PBEsol predicts that a neutral N vacancy (site 3 of 3) in rhombohedral Ga5AlN5P (R3, No. 146) (24-atom supercell) has a mean radial displacement of the defect's first coordination shell (positive outward) of -0.038 Å and a greatest distance moved by any host atom of 0.181 Å.
PBE predicts that a neutral N vacancy in trigonal TiTaN2 (P-3m1, No. 164) (36-atom supercell) has a mean radial displacement of the defect's first coordination shell (positive outward) of 0.050 Å and a greatest distance moved by any host atom of 0.087 Å.